{"formula": "K4ZnSe3", "sg": "P2_1/m", "xc": "r²SCAN+rVV10", "bulk modulus [GPa]": 19}
{"formula": "Ba4Sc3O8", "sg": "I4/mmm", "xc": "r2SCAN", "bulk modulus [GPa]": 100}